First-principles data

We ran PBEsol on HSE06 geometries on a lattice vacancy neighboring a Bi substitutional in diamond cubic silicon [Fd-3m] (charge 0, spin 1/2, about Cs symmetry, nucleus: Si with 4 Si at 2.36 Å, 6.66 Å from the atom with the most spin) (remark: the ground state is unsure; may be spin-contaminated; rough, as it's sensitive to the k-mesh; the isotropic part lacks core polarization) and found that its ²⁹Si isotropic hyperfine coupling constant is 5.82 MHz and its ²⁹Si anisotropic hyperfine parameter b (with A∥ = a + 2b) is 1.34 MHz.

We ran PBEsol on HSE06 geometries on Ga on Si's site next to Mg on Si's site in alpha-quartz SiO2 [P3221] (charge 0, spin 1/2, about C1 symmetry, nucleus: Si with 4 O at 1.58 to 1.72 Å, 2.42 Å from the atom with the most spin) (remark: the isotropic part lacks core polarization) and found that its ²⁹Si isotropic hyperfine coupling constant is 12.9 MHz and its ²⁹Si anisotropic hyperfine parameter b (with A∥ = a + 2b) is -0.62 MHz.

When Ti replacing Si neighboring O replacing C in 4H-silicon carbide (4H polytype, charge -1, spin 1/2, on the hexagonal site of C and the quasi-cubic site of Si, about Cs symmetry, nucleus: Si with 4 C at 1.84 to 1.91 Å, 3.34 Å from the atom with the most spin, mean of 2 alike) is calculated with HSE (remark: the isotropic part lacks core polarization), the ²⁹Si isotropic hyperfine coupling constant is -15.9 MHz and the ²⁹Si anisotropic hyperfine parameter b (with A∥ = a + 2b) is -0.58 MHz.